compound	method	remark	work of adhesion W_adh for rigid separation [J/m^2]	vertical distance between the monolayer and the surface [angstrom]	contact work function [eV]	ΔE_vac on adding the sheet [eV]
1L-arsenene supported on Cu(110)	r2SCAN+rVV10	-	1.193	2.177	4.492	-0.250
1L-TiS3 supported on Re(10-10)	r2SCAN+rVV10	the sheet didn't stay whole	5.801	1.759	4.842	-0.019
1L-MoTe2 supported on Ru(11-20)	r2SCAN+rVV10	-	1.858	2.434	4.464	-0.121
monolayer HfS2 on NiSi2(110)	r2SCAN+rVV10	-	0.344	3.141	4.958	0.247